{"compound": "Sc4CSn2", "space_group": "I4/mmm", "system": "(001)-oriented surface, 14.8 Å film", "method": "PET-MAD-S 1.6 (machine-learned potential)", "surface energy [J/m²]": 0.78}
{"compound": "BeP2 (beryllium diphosphide)", "space_group": "P41212", "system": "(001)-oriented surface, 12.7 Å film", "method": "PET-OMat-S (machine-learned potential)", "surface energy [J/m²]": 0.73}